Crystal & Space group & Case & Method & Remark & Result \\
\hline
rock-salt TiN & Fm-3m & - & RPBE & - & D(E) averaged from about 0.2 eV below to about 0.2 eV above E$_{F}$ 0.435 states/eV per atom; mean magnitude of the group velocity on the Fermi surface 6.917 10⁵ m/s \\
tetragonal lanthanum copper oxysulfide & P4/nmm, no. 129 & +1.5% uniaxial strain parallel to [110] & WC & - & E$_{strain}$ 1.393 meV per atom; uniaxial stress (+ tensile, − compressive) 1.858 GPa \\
tetragonal ZrLaKO$_{4}$ & P4/nmm, no. 129 & in the KLaTiO$_{4}$ lattice & MACE-MPA-0 (machine-learned potential) & without LO-TO splitting & highest-frequency Γ mode without LO–TO splitting 833 cm^-1 \\
cubic PbCuCoFe & F$\bar{4}$3m, no. 216 & - & DFT (PBE) & - & mean magnitude of the group velocity on the Fermi surface 4.444 10⁵ m/s; maximum atom-resolved spin moment 2.779 Bohr magnetons \\
cubic vanadium(II) sulfide & Fm$\bar{3}$m, no. 225 & - & DFT-LDA & not the ground state & D(E) averaged from about 0.2 eV below to about 0.2 eV above E$_{F}$ 1.239 states/eV per atom; mean magnitude of the group velocity on the Fermi surface 3.542 10⁵ m/s; spin polarization around the Fermi energy 35.63 %; maximum atom-resolved spin moment 1.408 Bohr magnetons \\
trigonal SnGe$_{4}$Si & P3m1, no. 156 & - & DFT (PBE) & doubtful & C44 36.65 GPa; polycrystalline Poisson's ratio ν (Hill average) 0.326; H$_{V}$ (empirical estimate) 3.398 GPa; speed of sound (longitudinal, polycrystalline) 4.259 km s⁻¹; shear sound speed (polycrystalline) 2.166 km s⁻¹; Debye temperature from elastic constants 246.4 K \\
tetragonal Sn$_{2}$SrPbO$_{6}$ & P4/mmm, no. 123 & - & HSE06@PBE & - & computed band-gap energy 2.76 eV \\
orthorhombic ordered In$_{0.8}$Al$_{0.2}$P & Imm2, no. 44 & -1.6% (100) biaxial strain & DFT (PBE) & - & hole eff. mass (directional harmonic avg.) 0.179 m_e; E$_{strain}$ 5.514 meV per atom; average in-plane normal stress (+ tensile, − compressive) -2.130 GPa \\